First-principles data

Within r2SCAN meta-GGA, Sr2In3Ge (Pmm2) is found to have a σ_abs/V for a small spherical nanoparticle in water at λ = 400–700 nm of 12 μm²/μm³ and a σ_abs/V for a small spherical nanoparticle in water at λ = 700–1350 nm of 7.6 μm²/μm³.
TiF (P3m1) was studied in r²SCAN+U+rVV10, where its σ_abs/V for a small spherical nanoparticle in water at λ = 400–700 nm equals 17 μm²/μm³ and its σ_abs/V for a small spherical nanoparticle in water at λ = 700–1350 nm equals 3.6 μm²/μm³.
Within r2SCAN meta-GGA, NiPtSn2 (P-3m1) is found to have a σ_abs/V for a small spherical nanoparticle in water at λ = 400–700 nm of 16 μm²/μm³ and a σ_abs/V for a small spherical nanoparticle in water at λ = 700–1350 nm of 6.0 μm²/μm³.
MoPt2Au (P4/mmm) was studied in r2SCAN meta-GGA, where its σ_abs/V for a small spherical nanoparticle in water at λ = 400–700 nm equals 11 μm²/μm³ and its σ_abs/V for a small spherical nanoparticle in water at λ = 700–1350 nm equals 3.8 μm²/μm³.